Computed values

compound & space group & case & functional & result \\
\hline
NiPtS$_{2}$ & P$\bar{3}$m1, #164 & - & RPBE & density of states within about 0.2 eV of the Fermi level 0.612 states/eV per atom; mean Fermi velocity 3.320 10⁵ m/s \\
Cd$_{2}$SnS$_{2}$Te & Imm2, #44 & - & LAK & density of states within about 0.2 eV of the Fermi level 0.111 states/eV per atom \\
Hf$_{2}$Si$_{3}$C$_{4}$Ge & R3m, #160 & +1.5% biaxial strain parallel to (0001) & rev-vdW-DF2 & density of states within about 0.2 eV of the Fermi level 0.172 states/eV per atom; energy relative to the unstrained cell 6.117 meV/atom; mean in-plane stress, positive in tension 4.707 GPa \\
Ge$_{2}$PbC$_{3}$ & - & ultrathin sheet, biaxially strained in plane by +1.2% & DFT (PBE) & density of states within about 0.2 eV of the Fermi level 0.163 states/eV per atom \\
InBSbAs & P3m1 & - & PBE+D3(BJ) & density of states within about 0.2 eV of the Fermi level 0.045 states/eV per atom \\
Li$_{3}$Ag$_{3}$Sn$_{2}$ & Pmm2, #25 & +1% biaxial strain parallel to (001) & r2SCAN meta-GGA & density of states within about 0.2 eV of the Fermi level 0.253 states/eV per atom; energy relative to the unstrained cell 1.016 meV/atom; mean in-plane stress, positive in tension 0.895 GPa \\
YZrS2 & R-3m & - & DFT (PBEsol) & density of states within about 0.2 eV of the Fermi level 0.483 states/eV per atom; mean Fermi velocity 7.192 10⁵ m/s \\
MnNiAs2S6 & C2 & on the lattice of MnNiP2S6 & rev-vdW-DF2 & density of states within about 0.2 eV of the Fermi level 0.470 states/eV per atom; spin polarisation near the Fermi level -63.24 %; largest spin moment on one atom 1.419 μB \\
moncheite (platinum ditelluride) & - & -2% biaxial strain parallel to (10$\bar{1}$0) & r2SCAN+rVV10 & density of states within about 0.2 eV of the Fermi level 0.398 states/eV per atom \\
BaSrRu$_{2}$O$_{6}$ & P4/mmm, #123 & - & r2SCAN+rVV10 & density of states within about 0.2 eV of the Fermi level 0.254 states/eV per atom; spin polarisation near the Fermi level -60.80 %; largest spin moment on one atom 1.474 μB \\
Pt$_{4}$GeSi$_{3}$ & Pm, #6 & lattice parameters set to Ni$_{4}$GeSi$_{3}$ values & r2SCAN+rVV10 & density of states within about 0.2 eV of the Fermi level 0.178 states/eV per atom \\
HfMoN$_{2}$ & P$\bar{6}$m2, #187 & - & DFT (PBE) & density of states within about 0.2 eV of the Fermi level 0.279 states/eV per atom; mean Fermi velocity 2.343 10⁵ m/s; shear modulus (Hill average) 181.5 GPa; Young's modulus (Hill average) 450.2 GPa; elastic constant C11 513.8 GPa; elastic constant C12 166.3 GPa \\
Cr$_{3}$Ge & Pm$\bar{3}$m, #221 & - & DFT-LDA & density of states within about 0.2 eV of the Fermi level 1.446 states/eV per atom; mean Fermi velocity 2.298 10⁵ m/s \\
zeta′-Au$_{5}$Sn & - & +1.6% (10$\bar{1}$0) biaxial strain, out-of-plane dimension fixed & DFT-LDA & density of states within about 0.2 eV of the Fermi level 0.268 states/eV per atom; mean in-plane stress, positive in tension 5.650 GPa \\
Li$_{2}$Sb & P4/nmm, #129 & - & DFT (PBE) & density of states within about 0.2 eV of the Fermi level 0.249 states/eV per atom \\
CaAl$_{2}$Si$_{2}$ & P$\bar{3}$m1, #164 & - & WC & density of states within about 0.2 eV of the Fermi level 0.146 states/eV per atom \\
NiCu$_{3}$ & Cmmm, #65 & +1.2% biaxial strain parallel to (100) & r2SCAN meta-GGA & density of states within about 0.2 eV of the Fermi level 0.466 states/eV per atom; mean Fermi velocity 5.349 10⁵ m/s \\
Mg4VN4 & P-43m & -1.2% biaxial strain in the (110) plane & DFT (PBEsol) & density of states within about 0.2 eV of the Fermi level 0.330 states/eV per atom; spin polarisation near the Fermi level 98.69 %; largest spin moment on one atom 0.957 μB; energy relative to the unstrained cell 2.949 meV/atom; mean in-plane stress, positive in tension -3.191 GPa \\
K$_{2}$ZrMoO$_{6}$ & P4/mmm, #123 & at 4 GPa & r2SCAN meta-GGA & density of states within about 0.2 eV of the Fermi level 0.106 states/eV per atom \\
CrTiZrN$_{3}$ & Imm2, #44 & +1% biaxial strain parallel to (001) & DFT (PBE) & density of states within about 0.2 eV of the Fermi level 0.359 states/eV per atom; spin polarisation near the Fermi level -19.75 %; largest spin moment on one atom 2.158 μB; energy relative to the unstrained cell 2.872 meV/atom; mean in-plane stress, positive in tension 4.583 GPa \\
TiNb$_{2}$CN$_{2}$ & P$\bar{3}$m1, #164 & - & DFT (PBEsol) & density of states within about 0.2 eV of the Fermi level 0.432 states/eV per atom \\
Heusler Co$_{2}$MnSi & - & lattice parameters set to Co$_{2}$MnGa values & DFT (PBEsol) & density of states within about 0.2 eV of the Fermi level 0.310 states/eV per atom; mean Fermi velocity 5.075 10⁵ m/s; spin polarisation near the Fermi level 99.02 %; shear modulus (Hill average) 105.5 GPa; Young's modulus (Hill average) 269.9 GPa; elastic constant C11 297.6 GPa \\
CdI2-type platinum diselenide & - & -1.2% biaxial strain parallel to (0001) & PBE+D3(BJ) & density of states within about 0.2 eV of the Fermi level 0.252 states/eV per atom; energy relative to the unstrained cell 3.552 meV/atom; mean in-plane stress, positive in tension -2.332 GPa \\
Nb$_{2}$Cu & P4/mmm, #123 & lattice parameters set to Ga$_{2}$Cu values & PW91 & density of states within about 0.2 eV of the Fermi level 0.832 states/eV per atom; mean Fermi velocity 4.086 10⁵ m/s \\